DFT results

HSE gives a neutral Y vacancy in a sheet of YHSe2 (32-atom cell) (remark: doubtful) an electron affinity of 4.89 eV.
r²SCAN gives tetragonal BiSO in I4/mmm a lattice constant a of 3.929 Å, a c-axis lattice parameter of 14.69 Å, a calculated density of 7.529 g/cm3, a mean distance to the closest neighbouring atom of 2.249 Å and a closest atom–atom distance of 2.068 Å.
GGA-PBEsol predicts that monoclinic Rh$_{4}$AlGa$_{3}$Ge$_{2}$ in Cm has a formation enthalpy of -0.57 eV per atom.
HSE gives the point defect $\mathrm{V_{Hf}}^{×}$ (4-fold site) in tetragonal ScHf$_{2}$NbO$_{8}$ in I-4 (24-atom cell, chemical potentials of the pure elements) (remark: doubtful: it includes the strain energy of another functional's geometry) an energy of formation of 16.87 eV.
HISS+SOC predicts that the rhombohedral CaLa$_{2}$ZrO$_{6}$(10-10) surface in R-3 (3.4 Å thick) has a calculated E$_{gap}$ of 4.51 eV.
DFT-LDA gives the rhombohedral Ca$_{4}$Pt$_{2}$Pd(0001) surface in R-3m (7.9 Å thick) (remark: doubtful: it includes the strain energy of another functional's geometry) a specific surface energy of 0.67 J m-2.
HSE gives Y substituting for Sc (10-fold site) in Sc2RuZn4 in P4/nmm (1 in 8) a DOS within ~0.4 eV of E$_{F}$ of 0.169 states/eV per atom.
HSE gives the (010) surface of Y2ScN3 in Immm (7.1 Å film) a mean distance to the closest neighbouring atom of 2.306 Å, a slab thickness d between the centres of the outermost atoms of 4.709 Å and a closest atom–atom distance of 2.242 Å.